Simulation summary

Hf4GaN2 (#194) was studied in r2SCAN, where its shear elastic modulus equals 111 GPa and its Young's modulus E equals 277 GPa.
The (100) surface of Sr5Sn2As6 (Pbam) was studied in r2SCAN (remark: may be polar), where its γ_surf equals 0.63 J/m^2.